Computed values

Crystal; Space group; Case; Theory; Remark; Result
Ba3SrTaNbO9; P3m1; -; MACE-MPA-0+D3(BJ) (machine-learned potential); -; energy of formation -3.13 eV per atom
Laves phase KBi2; -; Y replacing K, 1 in 8; DFT (PBEsol); doubtful: the k-mesh, or the interpolation on it, may be too coarse; density of states within about 0.4 eV of the Fermi level 0.416 states/eV per atom
ZrTiO4; I-4m2; neutral vacancy on the Zr sublattice, 30-atom cell; DFT (PBE); -; "mean outward shift of the defect site's first shell of neighbours 0.173 Å; largest shift of a host atom 0.461 Å"
YCl3; C2/m; sheet, 1 layer; PBE+D3(BJ); -; "mean distance to the nearest neighbour 2.644 Å; height between the outermost atoms 2.975 Å; lattice constant a 6.837 Å"